{"compound": "zincblende zinc(II) sulfide", "space_group": "F-43m", "system": "3 GPa", "method": "DFT-PBEsol", "electron band mass [m_0]": 0.18, "expt.": "ZnS (cubic, F-43m) at ambient pressure: electron mass = 0.34 m_e"}